Calculated properties

[HSE06] orthorhombic CaGa2In2Ti2 [Imm2, No. 44]: E_f = -0.3 eV per atom
[HSE06] tetragonal Al4CoNiRu2 [I4/mmm, No. 139] (remark: doubtful: it includes the strain energy of another functional's geometry): E_f = -0.7 eV per atom
[HSE06] LiYbCu2P2 [P-3m1], (10-10) surface, 3.4 Å film: calculated electronic band gap = 0.0 eV
[SOGGA] monoclinic Ca5O6Sr [C2/m, No. 12], (0 1 0) face, film thickness 15.4 Å (remark: doubtful: it includes the strain energy of another functional's geometry): surface energy γ = 1.6 J m⁻²